Calculated properties

HSE06 run on LiCAF (LiCaAlF6) in R3 finished: formation energy = -3.71 eV/atom
r2SCAN run on Eu2CuAl4Ge2 in I4/mmm finished: formation energy = -0.50 eV/atom
r2SCAN run on Fe2AlSi2 in Pcca finished: formation energy = -0.15 eV/atom
PBE run on ScRh3B2 in P6/mmm finished: formation energy = -0.66 eV/atom